AuCu5Ga2 (I4/mmm), neutral Ga-on-Cu antisite (next to 8 Cu and 4 Ga), 32-atom cell
functional: PBEsol
DOS near E_F (about ±0.4 eV): 0.296 states/eV per atom

CoTa4P (I422), C_P, 1-in-4 replacement
functional: HISS
DOS near E_F (about ±0.4 eV): 0.401 states/eV per atom

RhZrP (Pnma)
functional: r2SCAN
DOS near E_F (about ±0.4 eV): 0.241 states/eV per atom

Ta4Cr3C7 (R3), F substituting for C (site 3 of 3), 14.3% F
functional: optB86b-vdW
DOS near E_F (about ±0.4 eV): 0.505 states/eV per atom
spin polarization around the Fermi energy: 20.03 %
net spin magnetic moment per cell: 4.81 Bohr magnetons
largest local spin magnetic moment μ_spin: 1.685 Bohr magnetons

Ru4YAs12 (Im-3)
functional: TPSS
DOS near E_F (about ±0.4 eV): 0.371 states/eV per atom

antiperovskite Cu4N
functional: PBEsol+SOC
DOS near E_F (about ±0.4 eV): 0.343 states/eV per atom

RhPd7 (Fm-3m), neutral B interstitial, 32-atom cell
functional: HSE03
DOS near E_F (about ±0.4 eV): 1.182 states/eV per atom

Cu7Au5 (C2/m), V_Cu⁰ (site 1 of 4), 36 atoms per supercell
functional: r2SCAN+D3(BJ)-ATM+SOC
DOS near E_F (about ±0.4 eV): 0.295 states/eV per atom